Crystal; Case; Theory; Remark; Result
amorphous SiO2 presenting 1.4 free OH per nm²; ligand transfer O* + Hhfac → O-H* + hfac*, which hands hfac to a top Si atom (originally bonded to 4 O), cell area 1.45 nm²; r²SCAN+rVV10; "not checked against measurements; one patch of a glass that a learned potential made; the site is in a strained three-membered ring; the surface is metastable, as it has a lower form"; adsorption energy before reaction (negative if bound) -1.07 eV
H-covered Si(001)-2×1; "reaction Si2H6(g) + H* → SiH3* + SiH4(g) (exchange with a surface group; the molecule's Si atom gives one of its own H atoms to the leaving group, and takes the surface's) at a surface Si atom, 2.36 nm² cell"; ωB97M-V//r²SCAN+rVV10 with a CCSD(T) cluster correction; not checked against measurements; "adsorption energy before reaction (negative if bound) -0.47 eV; reaction energy (from the separated reactants to the separated products) -0.34 eV; reaction energy (from the separated reactants to the adsorbed products, before desorption) -0.53 eV; desorption energy of the gaseous product 0.18 eV"
Si0.5Ge0.5(100)-(2×1):Cl (one Cl per dimer atom); etch step (*Ge)(*Si)(*SiCl)GeCl + HCl(g) → (*Ge)(*Si)GeCl2 + *SiHCl (HCl breaking the Ge-Si dimer bond), at the Ge that starts bonded to Cl at 2.16, Si at 2.41, Si at 2.47 and Ge at 2.44 Å, whose 2.47 Å bond breaks, 1.22 nm² cell; RPBE//r²SCAN+rVV10; "not checked against measurements; one random arrangement of the alloy"; "adsorption energy before reaction (negative if bound) 0.04 eV; reaction energy (from the separated reactants to the product) 1.02 eV"
β-Si3N4(0001) with 6.0 × 10^14 cm⁻² NH2 and 6.0 × 10^14 cm⁻² NH; "etch step (*N)2Si(OH)2 + HCOOH(g) → (*N)Si(OCHO)(OH)2 + *NH (HCOOH breaking the Si-N back bond; once the site has reacted with 1 H2O; the site also has a dative bond to *NH2), cell area 1.50 nm²"; rev-vdW-DF2//r²SCAN+rVV10; not checked against measurements; "adsorption energy before reaction (negative if bound) -0.69 eV; reaction energy (from the separated reactants to the product) -0.88 eV"